First-principles data

ReF4 (space group I4/mmm)
functional: r2SCAN+rVV10
formation energy: -2.2 eV atom⁻¹

Ba₂SiS₄ (space group P2₁/m)
functional: r2SCAN meta-GGA
formation energy: -1.9 eV atom⁻¹

CaCO₃ (space group P2₁/m)
functional: r2SCAN meta-GGA
formation energy: -2.4 eV atom⁻¹
expt.: CaCO3 (calcite, R-3c): formation enthalpy -1206.9 kJ/mol, or -2.5018 eV/atom (298 K)

CeGdSc₂O₆ (space group P2₁/m)
functional: r2SCAN+U
formation energy: -3.9 eV atom⁻¹

isokite (CaMg(PO₄)F)
functional: r2SCAN meta-GGA
formation energy: -3.2 eV atom⁻¹

KAl(CO₃)₂ (space group R-3)
functional: r2SCAN meta-GGA
formation energy: -2.1 eV atom⁻¹

Cs2UTiSe6 (space group P-3m1)
functional: r2SCAN meta-GGA
formation energy: -1.4 eV atom⁻¹

Ce₂GdTh₅ (space group I4mm)
functional: r2SCAN meta-GGA
formation energy: 0.0 eV atom⁻¹

K₂NaRhF₆ (space group Cc)
functional: r2SCAN meta-GGA
formation energy: -2.6 eV atom⁻¹

Hf5ZnSb3 (space group P63/mcm)
functional: r2SCAN meta-GGA
formation energy: -0.6 eV atom⁻¹

Mg₄Ni₅Si₃ (space group Amm2)
functional: r2SCAN meta-GGA
formation energy: -0.4 eV atom⁻¹

Fr₂Zn₃S₄ (space group Ibam)
functional: HSE06 hybrid DFT
formation energy: -1.1 eV atom⁻¹